First-principles data

Formula  Symmetry  Case  Functional  Remark  Quadrupolar coupling constant χ of oxygen-17 [MHz]
α-alumina  R-3c, No. 167  chlorine–zirconium complex (Cl_O–Zr_Al), charge 0, spin 1, about C1 symmetry, nucleus: O with 3 Al at 1.78 to 1.92 Å and 1 Zr at 2.11 Å, 2.11 Å from the atom with the most spin  DD-PBE0 on HSE06 geometries  the ground state is unsure; the sign means little, as η is near 1  2.26